## Au_4/RuO2(110) (clean surface), non-reacted adsorption configuration
r²SCAN+rVV10 results
remark: this method missed its lab check; the slab's magnetism may be an artefact
energy of the heaped or upright form less the flat-lying form: 0.35 eV

## single He atom on free-standing single-layer 1H-WSe2 with a monovacancy in the upper Se plane
RPBE-D3(0) on r²SCAN+rVV10 geometries results
remark: r2SCAN+rVV10 missed its lab check on the few such cases measured; partly strain, at r2SCAN+rVV10's lattice constant
energy relative to the free gas (at the transition state for passing through): 5.17 eV
barrier to pass through the sheet from its physisorption well on the upper side: 5.21 eV

## N_O near the a-SiO2/a-InGaZnO4 interface, 1.3 Å into the a-InGaZnO4 from interface 1
TASK results
remark: one site in one model; a metastable level in HSE06; the glass itself may hold the carrier; the same calculation in HSE06 missed its lab check
transition level above valence band of amorphous InGaZnO4 (+1/0): 0.13 eV

## amorphous ternary oxide containing gallium and zinc in a mole ratio of 5 to 1, O atom (bonded to 3 Ga; 3.70 Å from the defect) at interstitial H (charge +1; as a hydroxyl; nearest metals Ga at 2.4 Å, Ga at 2.4 Å, Ga at 2.6 Å, Zn at 2.7 Å and Zn at 3.1 Å)
LAK on r²SCAN geometries results
remark: such values missed their lab check; a learned potential made the glass; the sign means little, as η is near 1
quadrupole coupling C_Q of ¹⁷O: 3.31 MHz

## aqueous Si(CH3)(NH2)2-NHSiH3 + H2F3⁻ reaction (Si–N cleavage, SiCN cluster model), 3 additional explicit water molecules, 1 M etchant, associative mechanism
ωB97M-V/SMD//B3LYP-D4 results
remark: this method missed its lab check; probably overstates the barrier, as another protonated group would leave first; ωB97M-V's Si-N barriers are far below those from measured etch rates
gas-phase electronic part of the Gibbs energy barrier at 25 °C: 40.1 kJ/mol
continuum solvation part of the Gibbs energy barrier at 25 °C: -6.5 kJ/mol
zero-point part of the Gibbs energy barrier at 25 °C: 1.3 kJ/mol
thermal enthalpy part of the Gibbs energy barrier at 25 °C: -0.8 kJ/mol
entropic (-TΔS) part of the Gibbs energy barrier at 25 °C: 1.5 kJ/mol

## amorphous In-Ga-Zn oxide (In:Ga:Zn = 1:4:1), In atom (bonded to 6 O; 2.81 Å from the defect) at interstitial H (charge +1; as a hydroxyl; nearest metals Ga at 2.4 Å, Zn at 2.5 Å, In at 2.6 Å, In at 2.8 Å and Zn at 3.4 Å)
DFT (r2SCAN) results
remark: such values missed their lab check, which had only other elements; a learned potential made the glass; the sign means little, as η is near 1
quadrupole coupling C_Q of ¹¹⁵In: -160 MHz
field-gradient asymmetry η: 0.99

## dissociation of adsorbed SiCl4 into adsorbed SiCl3 and Cl on O-covered, Si-terminated tetragonal WSi2(112) (12.1 O nm⁻²), A = 1.24 nm²
rev-vdW-DF2 results
remark: this method missed its lab check on clean surfaces' barriers; the barrier may be too high, as the path starts above the reactants' lowest state; the surface itself rearranges; the layer rearranges into a higher form than its reference, and a lower one may exist; may include a further rebuilding of the surface; the barrier may be too low, as DFT didn't follow the whole path
energy of the transition state relative to the gas-phase reactant: 1.61 eV

## dissociation of adsorbed CH3CH2OH into adsorbed CH2CH2OH and H on Mo(110) at an EtCp precoverage of 2.3 nm⁻², A = 1.75 nm²
rev-vdW-DF2 results
C-H distance in the transition state (breaking bond): 1.53 Å
magnitude of the transition state's imaginary frequency (rigid slab): 1057 cm-1
net Bader charge on the adsorbate in the transition state: -0.42 e
zero-point correction to the forward barrier: -0.15 eV

## third transition state of NH3-aided water attack on the silicon nitride model cluster Si(NH2)F2-N(SiH3)2 in aqueous solution (Si–N cleavage pathway), 3 further explicit waters, etchant at 1 mol/L, associative path; at this point: H transfer
ωB97M-V/SMD//B3LYP-D4 results
Si-N Wiberg bond order (bond to the leaving group): 0.71
intrinsic atomic orbital charge on the central Si: 1.89 e
intrinsic atomic orbital charge on the leaving N: -1.32 e

## Si(111), with one OH on each top Si atom, ordered monolayer of the aminosilane C16H37NSi (O-H* + R-SiMe2(NMe2) → O-SiMe2R* + HNMe2, R = dodecyl)
optB88-vdW on rev-vdW-DF2 geometries results
remark: not checked against measurements; a small difference, which magnifies errors
reaction energy per added molecule (on going from 2.23 to 2.61 per nm², negative if favourable): -2.3 eV

## zinc-blende ZnTe, H in an interstitial position (H_i), charge state -1
DFT (r2SCAN) results
remark: rough, as an atom is too loosely held to be harmonic
stretching force constant between H and Zn (the 2 nearest Zn): 3.8 eV/Å²
stretching force constant between H and Zn (the 3rd to 4th nearest Zn): -0.1 eV/Å²
stretching force constant between H and Te (the 4 nearest Te): 1.0 eV/Å²
stretching force constant between H and Te (the 5th nearest Te): 0.3 eV/Å²
stretching force constant between H and Te (the 6th nearest Te): 1.3 eV/Å²

## amorphous oxide with a metal composition of In:Ga:Zn = 3:1:1, O atom (bonded to 1 In, 1 Ga and 1 Zn at 1.82 to 2.09 Å) (the lower in coupling of 2 such), quenched, defect-free, sample ID 8
r²SCAN with semicore states results
remark: such values missed their lab check; a learned potential made the glass
quadrupole coupling C_Q of ¹⁷O: -3.70 MHz